The ligand transfer F* + SiCl2(CH3)2 → Cl* + SiFCl(CH3)2, which hands Cl to a top Sc atom (originally bonded to 5 F) on ScF3(100) at its fivefold site (1.62 nm² cell) was studied in HSE06-D3(BJ)//r2SCAN+rVV10 (remark: r2SCAN+rVV10 missed its lab check on barriers), where its intrinsic barrier from the adsorbed state equals 0.69 eV, its transition-state energy relative to the separated reactants equals -0.29 eV, its reverse reaction barrier with the products still adsorbed equals 0.81 eV and its effective activation energy Ea,eff (largest uphill climb from any state to a later one, desorption included) equals 0.77 eV.

The recoil ejection of O from the surface of pristine NiO(100) (kick along the outward normal to the O atom, which has 5 O-Ni bonds to the surface and is outermost, 1.38 nm² cell at 0 K, one trajectory after a recoil of 7.579 eV) was studied in r2SCAN molecular dynamics, where its magnetisation integrated within the O's atomic spheres at t = 5.72 fs equals 0.04 μ_B, its magnetisation integrated within the O's atomic spheres at t = 11.86 fs equals 0.07 μ_B, its magnetisation integrated within the O's atomic spheres at t = 17.73 fs equals 0.25 μ_B, its magnetisation integrated within the O's atomic spheres at t = 26.56 fs equals 0.68 μ_B, its magnetisation integrated within the O's atomic spheres at t = 38.09 fs equals 1.09 μ_B and its magnetisation integrated within the O's atomic spheres at t = 49.83 fs equals 1.18 μ_B.

Within LDA, gallium-doped ZrO2 in the polar Pca2_1 phase, Ga on 6.25% of cation sites with compensating V_O on 1.56% of O sites ((001) film at -3% biaxial strain, one quasi-random Zr30Ga2O63 cell, single domain, axis 1 the long one and 3 along the polarization as counted from fluorite) (remark: not checked against measurements) is found to have a stiffness coefficient C11 of 436 GPa, a stiffness coefficient C22 of 411 GPa, a stiffness coefficient C33 of 447 GPa, a stiffness coefficient C23 of 171 GPa, a stiffness coefficient C13 of 150 GPa and a stiffness coefficient C12 of 225 GPa.

the reaction Ta(CH3O)5* → Ta(CH3O)4* + CH3O* on Al-terminated Al3Ta(110) was studied in r2SCAN+rVV10//rev-vdW-DF2 (remark: the same calculation in rev-vdW-DF2 missed its lab check; no saddle, as the path falls straight to the products), where its Ea along the proposed path (from the adsorbed reactant) equals 0.47 eV and its peak energy of the proposed reaction pathway with respect to the gaseous reactant equals -3.32 eV.

Within rev-vdW-DF2//r2SCAN+rVV10, the reaction CF3C2H4SH → C3H4F3S* + H* (by C-H scission, with the H going to the surface's N) on bare TiN(100) surface (1.16 nm² cell) (remark: r2SCAN+rVV10 missed its lab check on barriers) is found to have a transition-state energy relative to the adsorbed state of 0.92 eV and a transition-state energy relative to the separated reactants of 0.11 eV.

Within LDA, layered hexagonal (held flat) GaN with Sc on 25% of the cation sites (clamped to the wurtzite phase's (0001) plane at +1% biaxial strain, one quasi-random Ga36Sc12N48 cell) (remark: not checked against measurements) is found to have an energy relative to the wz film of 320.5 meV per formula unit.

interstitial F in amorphous In-Ga-Zn oxide (In:Ga:Zn = 2:1:3) (at a site where it rests at charge -1 as a fluoride ion, with F bonded to Zn at 1.94 Å, In at 2.35 Å, Fermi level at the conduction band minimum, against ½F2) was studied in HSE06 (relaxed in HSE06) (remark: a learned potential made the glass; not checked against measurements; one site in one model), where its formation energy of the defect in the -1 charge state equals -2.83 eV.

Within r2SCAN+rVV10, aniline adsorbed on α-cristobalite SiO2(101) surface with 4.9 NH2 groups per nm² (1.63 nm² cell) (remark: the slab has a lower form; the surface is metastable, as it has a lower form) is found to have a shortest distance from the molecule's H to the surface's O of 2.18 Å, a shortest distance from the molecule's N to the surface's H of 2.35 Å, a shortest distance from the molecule's H to the surface's N of 2.37 Å and a net charge of the adsorbed molecule by Bader charge analysis of 0.00 e.

Within transition-state theory on HSE06-D3(BJ)//r2SCAN+rVV10 with a CCSD(T) cluster correction, the reaction SiHCl3(g) → SiHCl2* + Cl* (dissociative adsorption) at two bonded surface atoms (bare Si and bare Si) on Si(110) surface with its remaining dangling bonds terminated by H (1.25 nm² cell) (remark: r2SCAN+rVV10 missed its lab check on barriers) is found to have a log10 of the surface reaction rate constant in s⁻¹, starting from the adsorbed state, at 800 °C of 10.4 and a log10 of the surface reaction rate constant in s⁻¹, starting from the adsorbed state, at 1000 °C of 10.6.

Within RPBE, B on Ni's site in NiAl in Pm-3m (remark: not checked against measurements) is found to have a ΔEf relative to the most stable B site (Ni-rich limit set by E_f = 0 for a native defect) of 1.50 eV, a ΔEf relative to the most stable B site (Al-rich limit set by E_f = 0 for a native defect) of 0.00 eV and an E_f − E_f,min for B sites at mid-range chemical potentials of 0.60 eV.

Within a collision-limit estimate on PBE0-D3(BJ), the gas-phase reaction HfCp2I2 → HfCp2I + I (remark: not checked against measurements) is found to have an upper-limit estimate of log10(k∞ / s⁻¹) at T = 200 °C of -16.4, an upper-limit estimate of log10(k∞ / s⁻¹) at T = 300 °C of -10.6 and an upper-limit estimate of log10(k∞ / s⁻¹) at T = 400 °C of -6.5.

Within ωB97X-D3(BJ), the gas-phase addition reaction of MoO2F2 with SiH4 giving MoO(SiH3)(OH)F2 is found to have a H–Si distance in the product (broken bond) of 2.96 Å, a BO_Mayer(H–Si) of the broken bond in the product of 0.00, a Mo–Si internuclear separation for the product's new bond of 2.53 Å, a MBO(Mo–Si) for the new bond in the product of 0.93, a H–O internuclear separation for the product's new bond of 0.96 Å and a MBO(H–O) for the new bond in the product of 0.95.

The reaction MoCl5 → MoCl4* + Cl* at a full inhibitor layer of butanoic acid (bound by nPrCOOH → C4H7O* + O* + ½ H2; 3.9 per nm²) on bare Mo(110) (1.54 nm² cell, gas at 10 Pa) was studied in transition-state theory on r2SCAN+rVV10 (remark: not checked against measurements; from a constrained structure, not a true saddle; the adsorbed precursor is ionized, so this holds only at about one per cell; the inhibitors move aside, over an unknown barrier; the top may be a constrained point on the way into the layer; with estimated vibrations), where its activation energy for reaction out of the adsorbed state from the Arrhenius equation at 400 °C equals 0.04 eV, its log10 A (s⁻¹), reaction from the adsorbed state, 400 °C equals 12.4, its log10 k_fwd (k_fwd in s⁻¹, adsorbed reactant) at 400 °C equals 12.0 and its log₁₀ of the forward reaction rate per surface site (s⁻¹) at 400 °C, back reaction ignored equals 4.1.

An In atom (bonded to 5 O; to 6 O without the defect; 2.12 Å from the defect) at an O vacancy (charge +2; the missing O was bonded to 1 In, 1 Ga and 1 Zn; nearest metals Zn at 1.7 Å, In at 2.1 Å, Ga at 2.9 Å, Zn at 3.2 Å and Zn at 3.5 Å) in a-InGaZnO4 cooled at a rate of 270 × 10¹² K/s was studied in LAK on r2SCAN geometries (remark: such values missed their lab check, which had only other elements; a learned potential made the glass; includes a lasting rearrangement of the glass), where its C_Q(¹¹⁵In) equals 166 MHz.

A Na_Ga center in corundum-type Ga2O3 (charge -2, no free-carrier scattering, averaged over directions) was studied in r2SCAN + T-matrix and Boltzmann transport (remark: this method missed its lab check on dopants that give free carriers; the defect's scattering is probably a little low), where its lattice thermal conductivity κL (300 K, 1e17 defects/cm³) equals 16.3 W/(m·K), its kL (300 K, defect conc. 1e18 cm⁻³) equals 16.3 W/(m·K), its 300 K lattice thermal conductivity at a defect density of 1E19 cm-3 equals 16.2 W/(m·K), its phononic thermal conductivity at 300 K with 1 × 10²⁰ defects per cubic centimeter equals 15.2 W/(m·K) and its phonon thermal conductivity at 300 K and a defect density of 1 × 10²¹ cm⁻³ equals 10.7 W/(m·K).

w-ZnO:Be with Be at 25% of cation sites ((0001) film at -1% biaxial strain, one quasi-random Zn36Be12O48 cell) was studied in PBEsol (remark: not checked against measurements), where its lattice parameter a equals 3.061 Å and its c lattice parameter equals 5.036 Å.

Within r2SCAN with HSE06 band edges, a Mo_Al center in ordered Sc0.125Al0.875N in No. 8 (an ordered alloy, on the 2a site with 4 N neighbours at a mean 1.91 Å) (remark: such peaks were too low in GaN) is found to have a peak photon energy emitted if electron capture by the +2 charge state is radiative of 2.67 eV.

The initial uptake of HfCl4 after the inhibitor bis(dimethylamino)dimethylsilane (100 Pa; a layer with a one-molecule gap in each cell wherever it stays, which leaves Co(0001) with none) on clean cobalt (0001) versus OH-terminated amorphous SiO2 (4.1 OH/nm²) (precursor at 10 Pa) was studied in transition-state theory on rev-vdW-DF2//r2SCAN+rVV10 (no better than guessing on published processes) (remark: this method missed its lab check on sticking probabilities; first steps on ideal surfaces, not a film's selectivity; one patch of a glass that a learned potential made; the slab has a lower form; this approach missed its lab check on selectivity; uptake on Co(0001) may be too high; uptake on SiO2 may be too high), where its log10(R_Co(0001)/R_SiO2) for uptake at 150 °C equals 2.3 and its log10(R_Co(0001)/R_SiO2) for uptake at 250 °C equals 2.8.

C2H5* → C2H4* + H* on the Si-terminated TaSi2(10-12) surface was studied in optB88-vdW//rev-vdW-DF2 (remark: the same calculation in rev-vdW-DF2 missed its lab check), where its ETS − EIS, with the adsorbed reactant as initial state equals 1.19 eV.

an adlayer of Me-amd on Ru(0001) (1.59 nm² cell, Me-amd: N,N'-dimethylacetamidinate) was studied in RPBE//rev-vdW-DF2 (remark: not checked against measurements), where its adlayer energy of formation normalized per adsorbate, 0.6 adsorbates per nm², reference gases CH4, NH3 and H2 equals 4.85 eV, its adlayer energy of formation normalized per adsorbate, 1.3 adsorbates per nm², reference gases CH4, NH3 and H2 equals 4.97 eV, its adlayer energy of formation normalized per adsorbate, 1.9 adsorbates per nm², reference gases CH4, NH3 and H2 equals 5.06 eV, its adlayer energy of formation normalized per adsorbate, 2.5 adsorbates per nm², reference gases CH4, NH3 and H2 equals 5.18 eV, its adlayer energy of formation normalized per adsorbate, 3.1 adsorbates per nm², reference gases CH4, NH3 and H2 equals 5.41 eV and its adlayer energy of formation normalized per adsorbate, 3.8 adsorbates per nm², reference gases CH4, NH3 and H2 equals 5.78 eV.

Within rev-vdW-DF2 on r2SCAN+rVV10 geometries, the reaction Si-Si + HCl → Si-Cl + H-Si of one molecule with one Si-Si bond in amorphous SiC:H with a hydrogen content of 42 at.% (simulation cell Si40C44H60) (at one 2.28 Å bond picked for a low transition state, with the attacked Si bonded to 2 C and 2 Si, and the leaving Si to 3 C and 1 Si at angles of 103°, 112° and 117° to the bond) (remark: barely checked against measurements; the glass is a bond-switching model; other bonds change too; probably about 0.2 eV too low, to judge by coupled cluster on molecules) is found to have a transition-state energy relative to the gas-phase molecule and pristine glass of 1.15 eV and an activation energy relative to the molecule's lowest-energy state next to the bond of 0.85 eV.

Within scalar-relativistic MP2, the V + Mn system (two neutral atoms in free space) (lowest electronic state found, relative to the separate atoms) (remark: not checked against measurements; far from CCSD(T), as second order isn't enough) is found to have a V(r = 1 Å) of 41.06 eV and a V(r = 1.1 Å) of 16.71 eV.

Within ωB97M-V/SMD//B3LYP-D4 with no outer waters, the aqueous [Hf(C4H3O6)(OH)(H2O)3] complex (capped octahedral, singlet, ligand bound by 1 alcohol O and 2 carboxyl O, protonated at alcohol O; ligand, in any protonation state: L-tartrate) is found to have a Wiberg bond order from Hf to the ligand's alcohol O of 0.72, a smallest Wiberg bond index for carboxy O atoms bound to Hf of 0.42, a highest Hf–O(carboxyl) Wiberg bond order of 0.51, a Hf–hydroxido Wiberg BO of 0.81, a lowest Hf–O(H2O) WBI of 0.34 and a maximum Hf–OH₂ Wiberg bond index of 0.36.

Within r2SCAN+rVV10, wurtzite AlN with Mg on 37.5% of the cation sites and W on 12.5% of the cation sites (stress-free, one quasi-random Al24Mg18W6N48 cell) is found to have a mass density of 4.281 g/cm3.